crystal	case	theory	remark	¹¹⁵In isotropic hyperfine coupling constant [MHz]	¹¹⁵In A-tensor principal value (smallest by absolute value) [MHz]	¹¹⁵In hyperfine interaction along the principal axis of second-strongest coupling [MHz]	principal value of A(¹¹⁵In) with the largest magnitude [MHz]
amorphous InGaZnO4 (cooled at 3 K/ps)	In atom (neighbours O at 2.03, 2.10, 2.13, 2.15 and 2.22 Å; nearest metal Ga at 3.09 Å; 2.47 Å from the defect) at an O vacancy (charge +1; the missing O was bonded to 1 In and 2 Ga; nearest metals Ga at 1.8 Å, Ga at 2.0 Å, In at 2.5 Å, In at 3.2 Å and Ga at 3.7 Å)	r²SCAN	not checked against measurements; a learned potential made the glass; this method's Ga and In couplings were 30 to 70% too small in two measured radicals; the isotropic part lacks core polarization; this form is never the stable one in HSE06	-34.8	-27.8	-38.0	-38.5